Simulation summary

C impurity on an interstitial site at the 35.4° Σ27 (1 -4 1)/(-11 -4 5) asymmetric boundary in bcc Mo, site ranked 50 of 67 by stability with a machine-learned interatomic potential (1 = most stable), 0.79 solute atoms/nm²
functional: DFT-r2SCAN
nearest-neighbor C-Mo distance (shortest): 1.97 Å
net Bader charge of the C solute atom: -1.55 e
Voronoi cell volume of the C solute: 9.3 Å³